Computed values

* alpha-Al$_2$O$_3$ in R$\bar{3}$c, $\mathrm{C_{O}}$-$\mathrm{C_{Al}}$ associate: DFT (r2SCAN) (remark: a level of C_Al–C_O may be missing) pair binding energy ($\mathrm{C_{Al}}$[1+] + $\mathrm{C_{O}}$[2+] ⇌ ($\mathrm{C_{Al}}$-$\mathrm{C_{O}}$)[3+], energy cost of separating the pair) 3.99 eV, pair binding energy ($\mathrm{C_{Al}}$[1+] + $\mathrm{C_{O}}$[1−] ⇌ ($\mathrm{C_{Al}}$-$\mathrm{C_{O}}$)[0], energy cost of separating the pair) 4.40 eV, pair binding energy ($\mathrm{C_{Al}}$[0] + $\mathrm{C_{O}}$[1−] ⇌ ($\mathrm{C_{Al}}$-$\mathrm{C_{O}}$)[1−], energy cost of separating the pair) 5.38 eV, pair binding energy ($\mathrm{C_{Al}}$[1−] + $\mathrm{C_{O}}$[2−] ⇌ ($\mathrm{C_{Al}}$-$\mathrm{C_{O}}$)[3−], energy cost of separating the pair) 4.72 eV
* Ca$_5$Ge$_3$(101) slab in I4/mcm, outermost layer half a layer of Ca, subsurface Ca and Ge: DFT (r2SCAN) surface energy σ 0.86 J/m²